Calculated properties

When RbTaP2O8 (space group C2/m) (under uniaxial strain of +1.5% in the [001] direction) is calculated with AM05, the computed minimum direct band gap is 3.539 eV.
When C10H12O8 (space group P-1) (under 6 GPa pressure) is calculated with mBJ, the computed minimum direct band gap is 4.047 eV.
When AgInTeS (space group I2_12_12_1) (under uniaxial strain of -2% in the [100] direction) is calculated with mBJ, the computed minimum direct band gap is 1.193 eV.
When ScGe2SbTe5 (space group P3m1) is calculated with HSE06 hybrid DFT, the computed minimum direct band gap is 0.699 eV.
We ran GW (G0W0@PBE) on Mg2FeH6 (space group Fm-3m) (+4.5% shear strain between [110] and [001]) and found that its computed minimum direct band gap is 2.951 eV.
When ScAlO3 (space group P6_3/mmc) is calculated with GW (G0W0@PBEsol), the computed minimum direct band gap is 5.037 eV.
When CuZnHgBSe4 (space group I-4) is calculated with AM05, the computed minimum direct band gap is 0.478 eV.
When Bi2O3 (space group P-42_1c) is calculated with HSE06 hybrid DFT, the computed minimum direct band gap is 2.634 eV. As measured, it has a band gap of 2.58 eV (β, tetragonal).